First-principles data

According to hybrid DFT (HSE06), Vac(O)-Al(Si) in zircon-type ZrSiO4 (charge 0, spin 1/2, about Cs symmetry, nucleus: Zr with 7 O at 2.07 to 2.25 Å, 3.69 Å from the atom with the most spin) (remark: the isotropic part lacks core polarization) has an axial ⁹¹Zr hyperfine coupling b (A∥ = a + 2b) of -9.74 MHz.

According to r2SCAN+rVV10, α-In2Se3-type monolayer In2Se2Te (Se-In-Te-In-Se, bottom to top) (in a form that is polar, but stacked as AbBaC, on the polar form's lattice) (remark: not checked against measurements) has an energy relative to the polar form of 2.47 meV per 5-atom cell.

At the LAK on r2SCAN geometries level, a Ga atom (neighbours O at 1.83, 1.94, 1.98 and 2.20 Å; H at 1.55 Å; nearest metal Ga at 3.00 Å; 1.55 Å from the defect) at interstitial H (charge -1; as H on metal; nearest metals Ga at 1.5 Å, Ga at 2.4 Å, Ga at 2.6 Å, Ga at 3.0 Å and Ga at 3.1 Å) in amorphous Ga-Zn oxide (Ga:Zn = 5:1) (remark: such values missed their lab check; a learned potential made the glass; usually not the lowest form at this charge) shows a quadrupole coupling C_Q of ⁷¹Ga of -23.5 MHz and a field-gradient asymmetry η of 0.78.

At the ωB97M-V/C-PCM//B3LYP-D4 level, acid-mediated (H3O⁺) hydrolytic rupture of the Ge–O bond in the oxidized-SiGe model compound Ge(OH)3-OSiH3 in water (no extra explicit waters, [etchant] = 1 mol/L, by an associative mechanism) (remark: this method missed its lab check; the change with temperature is unreliable; with so few waters the barrier may be far off) shows a log10 of the Eyring rate per bond in s⁻¹ (80 °C, 1 mol/L of etchant) of 5.8 and a log10 of the Eyring rate per bond in s⁻¹ (160 °C, 1 mol/L of etchant) of 5.8.

According to DD-r2SCAN, a vacancy of Al in θ-Al2O3 (C2/m) (on the Al site with 4 O neighbours at a mean 1.77 Å, net spin 3 μB at charge 0 and 2 μB at charge -1) (remark: the spin is unsure) has a mass-weighted displacement ΔQ between the charge states (0/-1) of 1.78 amu^½ Å and a largest displacement of an atom between the charge states (0/-1) of 0.20 Å.

According to ωB97M-V//PBE0-D3(BJ), the gas-phase reaction Sc(C5Me5)3 → Sc(C5Me5)2 + C5Me5 (remark: not checked against measurements) has a Gibbs energy of reaction at 500 K and 1 bar of 17 kJ/mol and a Gibbs energy of reaction at 700 K and 1 bar of -32 kJ/mol.

According to hybrid DFT (HSE06), Mn on In's site in zinc-blende InP (F-43m) (in its lowest form at each charge) has a change in formation energy at a hydrostatic volume change of -1.5% (charge 0) of -48 meV, a change in formation energy at a hydrostatic volume change of +1.5% (charge 0) of 43 meV, a change in formation energy at -2% biaxial strain in the (001) plane in the most favourable orientation (charge 0) of -136 meV, a change in formation energy at +2% biaxial strain in the (001) plane in the most favourable orientation (charge 0) of -48 meV, a change in formation energy at -1% strain under uniaxial stress along [110] in the most favourable orientation (charge 0) of -61 meV and a change in formation energy at +1% strain under uniaxial stress along [110] in the most favourable orientation (charge 0) of -10 meV.

According to DFT (PBEsol), Er-doped polar orthorhombic HfO2 (Pca2₁) with Er on 6.25% of cation sites and charge-compensating vacancies on 1.56% of O sites (ε = +2% (biaxial), (001) film, Hf30Er2O63 SQS supercell, uniform P reversal, spacer and polar layers trading places) (remark: not checked against measurements) has an energy of the reversed state relative to the start, with the dopants left in place of 8.9 meV per formula unit and a spontaneous polarization (half the charge switched along c) of 42.4 μC/cm².

At the r2SCAN molecular dynamics level, one impact of a neutral 50 eV Ar atom on WSe2 in the monolayer limit (polar angle 0°, impact parameter 1.12 Å relative to the outermost Se and 1.16 Å relative to W 1.7 Å below the top, 0 K, depth referenced to the highest host atom (negative above)) (remark: one trajectory, not a mean) shows a kinetic energy of the slab (at 23.7 fs) of 7.43 eV, a kinetic energy of the slab (at 30.3 fs) of 12.44 eV, a kinetic energy of the slab (at 90.8 fs) of 20.95 eV, a kinetic energy of the slab (at 173.2 fs) of 16.15 eV, a kinetic energy of the slab (at 243.8 fs) of 15.08 eV and a kinetic energy of the slab (at 300.1 fs) of 14.42 eV.

According to HISS, F on O's site in amorphous In-Ga-Zn oxide (In:Ga:Zn = 1:3:2) (at an O site originally bonded to Ga at 1.84 Å, Zn at 1.88 Å, In at 2.22 Å) (remark: a learned potential made the glass; not checked against measurements; one site in one model) has a Fermi level, counted upwards from the conduction band minimum, at which the ion takes two electrons and parts into a neutral O vacancy and a distant ion (charge +1) of -0.04 eV.

At the DD-RSH-CAM level, the point defect F(As) in Al8SbAs7 (F-43m) (ordered alloy, 24g site, 4 Al neighbours at a mean 2.47 Å) shows a highest stable charge of 2 e and a lowest stable charge of 0.00 e.

According to optB86b-vdW on r2SCAN geometries, vacancy-mediated migration of Si in TiTaN2 (I4_1/amd) (ordered-alloy cell, substitutional defect at N as a complex with a N monovacancy) (remark: the same calculation in r2SCAN missed its lab check) has an activation energy of diffusion at a fixed vacancy concentration of 2.04 eV.

According to hybrid DFT (HSE06), C on Si's site near the interface of nitrided SiO2 on the polar faces of 4H-SiC (0.7 Å into the 4H-SiC from interface 1, the Si face, (0001), of 4H-SiC against nitrided SiO2, at a site bonded to 3 C + 1 N) (remark: one site in one model; one charge is only metastable; this method missed its lab check) has a vertical level above valence band of 4H-SiC (charge +2 to +1) of 0.00 eV, a relaxation energy after the vertical transition (charge +2 to +1) of 0.45 eV and a mass-weighted displacement ΔQ between the charge states (+2/+1) of 1.0 amu^½ Å.

According to DFT-LDA, a perovskite SrTiO3/CaTiO3 (110) superlattice (3 and 1 cation planes in turn, stress-free, space group Pnc2, pseudocubic axes a ≤ b, single domain at 0 K and fixed strain) (remark: the same calculation in r2SCAN+rVV10 missed its lab check; the cell is polar, so this may be a frozen ferroelectric's response; omits the quantum motion that keeps real SrTiO3 non-polar) has a permittivity between fields of ±1 MV/cm (normal to the layers) of 185, a polarization induced by 1 MV/cm (normal to the layers) of 16.31 μC/cm² and an energy density stored at 1 MV/cm (normal to the layers) of 6.80 J/cm³.

At the PBEsol on r2SCAN+rVV10 geometries level, a short-circuited Pd(001)/wurtzite AlN(0001)/Pd(001) capacitor (8 cation layers thick, fcc Pd strained to match the film, abrupt interfaces, single domain) (remark: the same calculation in r2SCAN+rVV10 missed its lab check; includes any change in the interface's bonding) shows a change in the electron barrier on polarization switching (pointing away from the electrode minus toward it) of 0.45 eV.

At the harmonic transition-state theory on RPBE//rev-vdW-DF2 level, the reaction SiH3N(CH3)2* → SiH2N(CH3)2* + H* on Si-terminated tetragonal WSi2(112) precovered with 4.0 N(CH3)2 per nm² (lateral cell area: 1.24 nm²) (remark: may be too fast, as any rise to the separated fragments isn't counted) shows a log10 of the reaction probability per collision from the gas (300 °C, if the layer doesn't block it) of -26.6.